{"compound": "GaP", "system": "P antisite on the Ga site (PGa), charge +1, spin 1/2, about C3v symmetry, nucleus: P with 4 P at 2.25 to 2.57 Å, part of the defect, 2.57 Å from the atom with the most spin", "method": "DFT-HSE06", "remark": "the isotropic part lacks core polarization", "isotropic component of the phosphorus-31 hyperfine tensor [MHz]": 2267, "axial hyperfine parameter b of phosphorus-31 (with A∥ = a + 2b) [MHz]": 28.7}